Ni impurity in the Σ5 (001) twist GB of bcc Mo, 1 solute atom per 0.99 nm² by GGA-PBEsol (remark: the same calculation in r2SCAN missed its lab check) -> solute segregation energy to the lowest-energy site from a substitutional site in bulk Mo (negative if bound) -1.19 eV